{"formula": "Al₂Pt₅O₄", "sg": "No. 164", "xc": "r²SCAN, intrinsic part, bands filled at 300 K", "spin Hall conductivity in r2SCAN with the spin along its own flow [ħ/e S/cm]": 678, "spin Hall conductivity in r2SCAN [ħ/e S/cm]": 540}
{"formula": "W₃ScC", "sg": "No. 123", "xc": "r²SCAN, intrinsic part, bands filled at 300 K", "spin Hall conductivity in r2SCAN with the spin along its own flow [ħ/e S/cm]": 296, "spin Hall conductivity in r2SCAN [ħ/e S/cm]": -582}
{"formula": "Pt₂Re", "sg": "No. 164", "xc": "r²SCAN, intrinsic part, bands filled at 300 K", "spin Hall conductivity in r2SCAN with the spin along its own flow [ħ/e S/cm]": 353, "spin Hall conductivity in r2SCAN [ħ/e S/cm]": 507}
{"formula": "AuPtTh", "sg": "No. 187", "xc": "r²SCAN, intrinsic part, bands filled at 300 K", "spin Hall conductivity in r2SCAN with the spin along its own flow [ħ/e S/cm]": 136, "spin Hall conductivity in r2SCAN [ħ/e S/cm]": 310}
{"formula": "cubic TaSrO₃", "xc": "r²SCAN, intrinsic part, bands filled at 300 K", "spin Hall conductivity in r2SCAN with the spin along its own flow [ħ/e S/cm]": 0, "spin Hall conductivity in r2SCAN [ħ/e S/cm]": -40}
{"formula": "Pt3Bi2Sb", "sg": "P63/mmc", "xc": "r²SCAN, intrinsic part, bands filled at 300 K", "remark": "two meshes differ by 26", "spin Hall conductivity in r2SCAN with the spin along its own flow [ħ/e S/cm]": 2}
{"formula": "Pt₄Ba₃As₄", "sg": "No. 71", "xc": "r²SCAN, intrinsic part, bands filled at 300 K", "spin Hall conductivity in r2SCAN with the spin along its own flow [ħ/e S/cm]": 188, "spin Hall conductivity in r2SCAN [ħ/e S/cm]": 116}
{"formula": "CuPt₂", "sg": "No. 164", "xc": "r²SCAN, intrinsic part, bands filled at 300 K", "spin Hall conductivity in r2SCAN with the spin along its own flow [ħ/e S/cm]": 137, "spin Hall conductivity in r2SCAN [ħ/e S/cm]": 1363}
{"formula": "hexagonal ditungsten trinitride", "xc": "r²SCAN, intrinsic part, bands filled at 300 K", "spin Hall conductivity in r2SCAN with the spin along its own flow [ħ/e S/cm]": 97, "spin Hall conductivity in r2SCAN [ħ/e S/cm]": -19}
{"formula": "Ir₃Ru₂Mg", "sg": "No. 189", "xc": "r²SCAN, intrinsic part, bands filled at 300 K", "spin Hall conductivity in r2SCAN with the spin along its own flow [ħ/e S/cm]": 32, "spin Hall conductivity in r2SCAN [ħ/e S/cm]": 369}
{"formula": "HfGeTe", "sg": "P4/nmm", "xc": "r²SCAN, intrinsic part, bands filled at 300 K", "spin Hall conductivity in r2SCAN with the spin along its own flow [ħ/e S/cm]": 178, "spin Hall conductivity in r2SCAN [ħ/e S/cm]": -243}
{"formula": "tetragonal platinum monoxide", "xc": "r²SCAN, intrinsic part, bands filled at 300 K", "spin Hall conductivity in r2SCAN with the spin along its own flow [ħ/e S/cm]": 81, "spin Hall conductivity in r2SCAN [ħ/e S/cm]": 190}